Calculations on the Σ3 (11-1)/(-1-15)[1-10] asymmetric tilt grain boundary in fcc Cu with PBEsol (remark: the same calculation in r2SCAN missed its lab check; a lower structure may exist) yield a σGB (grain boundary energy) of 0.740 J/m². Calculations on the asymmetric 50.1° grain boundary (2 -3 0)/(-2 8 -7) (Σ39) in fcc Ir with r2SCAN (remark: not checked against measurements) yield a grain boundary formation energy of 1.88 J/m².